aqueous conversion of [Sn(C6H4O2)(OH)3(H2O)]⁻ (octahedral, singlet, ligand bound by 2 phenolic O) to [Sn(C6H4O2)(OH)3]⁻ (trigonal bipyramidal, singlet, ligand bound by 2 phenolic O), balanced by liquid water; ligand, in any protonation state: catecholate by PBE0-D3(BJ)/SMD//B3LYP-D4 with no outer waters (remark: not checked against measurements) -> standard Gibbs energy change (ΔG°, 25 °C) -1.2 kJ mol⁻¹